Computed values

formula & case & method & remark & O K-edge onset energy relative to that of the same atom in the defect-free cell [eV] & O K-edge absorption centroid shift relative to the same atom without the defect [eV] \\
\hline
amorphous-phase InGaZnO4 & O atom (neighbours Zn at 1.99 Å (which has 4 O), In at 2.15 Å (4 O), In at 2.18 Å (5 O), In at 2.34 Å (6 O); 1.94 Å from the defect) at an O vacancy (charge +2; the missing O was bonded to 2 In and 2 Zn; nearest metals Zn at 2.0 Å, In at 2.2 Å, In at 2.5 Å, Zn at 2.6 Å and Ga at 3.1 Å) & r2SCAN with half a core hole & such values missed their lab check; a learned potential made the glass; includes a lasting rearrangement of the glass & -0.12 & -0.27 \\